First-principles data

MS-B86bl gives the (010) surface of MoPd5 in Cmmm (5.8 Å film) (remark: doubtful: it includes the strain energy of another functional's geometry) a surface energy of 1.46 J/m².

DFT-PBEsol predicts that the (101) facet of Cr2CoB2 in No. 127 (9.1 Å film) (remark: doubtful) has a surface energy of 3.99 J/m².

DFT (LDA) predicts that the (100) facet of SrIrCoB2 in No. 119 (3.7 Å film) (remark: doubtful: it includes the strain energy of another functional's geometry) has a surface energy of 2.06 J/m².

DFT-PBEsol predicts that the (10-10) surface of CaPt2In in P63/mmc (7.9 Å film) has a surface energy of 1.37 J/m².

DFT-r2SCAN predicts that the (001) facet of YIrO4 in No. 14 (10.8 Å film) has a surface energy of 1.34 J/m².

DFT-r2SCAN predicts that the (110) facet of TiV2 in No. 139 (4.3 Å film) has a surface energy of 2.33 J/m².

r2SCAN+SOC gives the (010) facet of Nb2Te3 in No. 11 (7.2 Å film) (remark: doubtful: it includes the strain energy of another functional's geometry) a surface energy of 0.67 J/m².

r2SCAN+D4 gives the (100) facet of GaAlNAs in No. 31 (3.5 Å film) a surface energy of 0.76 J/m².